First-principles data

| Crystal | Space group | Case | Functional | Remark | Result |
|---|---|---|---|---|---|
| luzonite AlGa3As4 | P-43m | - | PET-OMat-S (machine-learned potential) | without LO-TO splitting | highest-frequency Γ mode without LO–TO splitting 341 cm⁻¹ |
| ZrVN2 | P4/mmm | - | SevenNet-l3i5 (machine-learned potential) | - | ΔH_f -1.24 eV per atom |
| monoclinic Ge₂Sb₂Te₅ | Cm | under uniaxial strain of -3% in the [001] direction | DFT (PBE) | - | cell volume per atom 31.6 A^3/atom |
| tetragonal Mg₂Cd₂O₃S | P4/mmm | - | PBE+D3 | doubtful: the gap is so narrow that the bands may be inverted | electron effective mass m* 0.17 m_0 |
| In2GaAlN4 | Pc | -1.6% biaxial strain in the (001) plane | DFT (PBE) | - | strain-induced change in total energy 7.290 meV/atom; average in-plane stress (tensile positive) -5.547 GPa |
| trigonal NbSiC₂ | P3m1 | - | DFT (PBE) | doubtful: it includes the strain energy of another functional's geometry | ΔH_f 0.02 eV per atom |
| W2MoSi6 | C2/m | - | DFT (PBEsol) | - | near-Fermi-level density of states (DOS, window half-width ≈ 0.2 eV) 0.086 states/eV per atom |
| rhombohedral scandium aluminum nitride ScAlN₂ | R-3m | cell parameters taken from InAlN₂ | DFT (PBEsol) | - | static ε_r 42.5 |